First-principles data

Formula, Symmetry, Functional, Result, experiment
fluorite-type SnO2, "Fm-3m, no. 225", DFT (PBEsol), Hill shear modulus 63.06 GPa; E_Hill 171.9 GPa; elastic stiffness c11 507.5 GPa; elastic stiffness c12 59.17 GPa; elastic stiffness c44 16.67 GPa, "SnO2 (P42/mnm): shear modulus 98 GPa (polycrystal, 293 K), Young's modulus 263 GPa (298 K)"
NiPt2Co6Fe5, "P4mm, no. 99", DFT (PBE), magnetization M 1.82 μB/atom, -
Cd6Se5Te, "P3m1, no. 156", Stillinger-Weber (force field), Hill shear modulus 28.13 GPa; E_Hill 71.21 GPa; elastic stiffness c11 88.36 GPa; elastic stiffness c12 32.54 GPa; elastic stiffness c13 29.58 GPa; elastic stiffness c33 95.89 GPa, -
Pt2GeSi, Pmn21, PET-OMat-S (machine-learned potential), V/N 16.1 Å³/atom, -